Computed values

formula  space group  case  functional  remark  result
Pd8ZnIn2  C2/m  (110) facet, 11.7 Å film  r²SCAN  -  mean distance to the nearest neighbour 2.659 Å; distance between the film's outermost nuclei 11.05 Å; shortest distance between two atoms 2.583 Å
TaFe4Au  F-43m  indium substituting for gold (InAu), 1 in 4  MN15-L  -  density of states within about 0.4 eV of the Fermi level 0.653 states/eV per atom; spin polarisation near the Fermi level -41.11 %; net spin moment of the cell 36.55 μB; largest spin moment on one atom 2.804 μB
Ga2Te5  C2/m  neutral tellurium antisite on the gallium site (TeGa), 35-atom cell  r2SCAN+D3(BJ)  -  mean outward shift of the defect site's first shell of neighbours 0.265 Å; largest shift of a host atom 0.371 Å
Y3GaSe2  Immm  (010) facet, 11.5 Å film  HSEsol  doubtful: it includes the strain energy of another functional's geometry  surface energy 0.78 J/m2
Ba3AlO5  I4/mcm  -  r²SCAN  -  density of states within about 0.4 eV of the Fermi level 0.801 states/eV per atom
SrFeN2  P21/c  (110) surface, 8.8 Å film  r²SCAN  -  density of states within about 0.2 eV of the Fermi level 0.518 states/eV per atom
InAl2NP2  Imm2  (100) surface, 3.8 Å film  HSE06  -  calculated smallest direct gap 3.497 eV
Cs2TeCl4I2  I4/mmm  -  PBEsol  -  elastic constant C13 9.04 GPa; elastic constant C33 12.21 GPa; elastic constant C44 5.77 GPa; Poisson's ratio (Hill average) 0.303; longitudinal speed of sound in a polycrystal 2.088 km/s; transverse speed of sound in a polycrystal 1.110 km/s